Simulation summary

* Sr2Au4In2Al (I4/mmm): r2SCAN Al quadrupolar coupling constant CQ (absolute value) 11.4 MHz, frequency of the uppermost Al NQR line 3.41 MHz
* C14H14INO (P2_1, No. 4): r2SCAN+rVV10 N quadrupolar coupling constant CQ (absolute value) 2.90 MHz, frequency of the uppermost N NQR line 2.45 MHz, electric field gradient Vzz at I 107 ×10²¹ V/m², electric field gradient asymmetry η at the iodine nucleus 0.05, I quadrupolar coupling constant CQ (absolute value) 1774 MHz, frequency of the uppermost I NQR line 532 MHz
* HfCrMn (Imma, No. 74): r2SCAN Cr quadrupolar coupling constant CQ (absolute value) 6.19 MHz, frequency of the uppermost Cr NQR line 3.10 MHz, electric field gradient Vzz at Mn -1.40 ×10²¹ V/m², electric field gradient asymmetry η at the manganese nucleus 0.37, Mn quadrupolar coupling constant CQ (absolute value) 11.2 MHz, frequency of the uppermost Mn NQR line 3.27 MHz
* RbKNa2Br4 (P2/m): r2SCAN+rVV10 K quadrupolar coupling constant CQ (absolute value) 1.50 MHz, frequency of the uppermost K NQR line 0.759 MHz